First-principles data

Q: What does ωB97M-V/SMD//B3LYP-D4 give for the second transition state in the aqueous cleavage of the In-O bond of InCl2(H2O)-OIn(OH)2(H2O) (a cluster model of In2O3) by HCl (3 further explicit waters, etchant at 1 mol/L, its parts already together, a path on which the metal first binds the new group; at this point: In-O breaks)?
A: The In-O Wiberg bond order (bond to the leaving group) is 0.06, the intrinsic atomic orbital charge on the central In is 1.21 e and the intrinsic atomic orbital charge on the leaving O is -0.91 e.